Calculated properties

crystal, space group, system, theory, remark, result
BeB2C2, Pmmn, "neutral interstitial Li (Li_i), 40-atom supercell, elemental reference states", MS0, doubtful: it includes the strain energy of another functional's geometry, formation energy 0.28 eV
isoferroplatinum (FePt3), -, "Pb-on-Pt substitution (Pb_Pt), 1 out of 24", DFT-PBEsol, not the ground state, substitution energy 1.34 eV
Ir2Si, Pnma, "Al-on-Si substitution (Al_Si), 1 out of 8", PET-MAD-S 1.6 (machine-learned potential), -, substitution energy -0.47 eV
Au5Cu, P4/mmm, "(110) face, 6.1 Å thick film", HISS, -, calculated VBM–CBM gap 0.00 eV
Rh2PtAl, I-4m2, "neutral Rh vacancy (V_Rh) (site 2 of 2), 32-atom supercell, elemental reference states", DFT-PBEsol, -, formation energy 0.87 eV
LaIrGe, P63/mmc, "(11-20) surface, 6.4 Å film", r2SCAN+SOC, doubtful: it includes the strain energy of another functional's geometry, γ_surf 1.41 J/m2
Cd3ZnS4, R3m, "(11-20) face, 8.1 Å thick film", BEEF-vdW, -, conduction band minimum below the vacuum level 4.43 eV
VW2Si6, I4/mmm, -, vdW-DF3-opt1, doubtful: it includes the strain energy of another functional's geometry, ΔEf -0.36 eV per atom
Co8CN3, C2/m, -, OFR2, doubtful: it includes the strain energy of another functional's geometry, mixing enthalpy with respect to Pnnm Co2N and Pnnm Co2C -6.269 meV per atom
Mg2Au3Bi, P4/mmm, "(110) face, 7.1 Å thick film", HSE12s, doubtful, workfunction 4.09 eV
Ba3Mg2, P4/mmm, "(110) face, 9.1 Å thick film", DFT-HSE06, doubtful: it includes the strain energy of another functional's geometry, γ_surf 0.39 J/m2
RuIr2NiAl4, P4mm, -, DFT-PBEsol, -, bulk modulus K 220 GPa